Calculated properties

Ga2In2ZnO7 (#186) by DFT (r2SCAN) => bulk modulus B 187 GPa
IrB3S3 (#36) by DFT (r2SCAN) => bulk modulus B 168 GPa